[r²SCAN+rVV10] rhombohedral Bi2Te3 (R-3m, #166), vanadium substituting for bismuth: Bader charge of the V atom (defect charge 0) = 1.22 e, Bader charge of the V atom (defect charge -1) = 1.08 e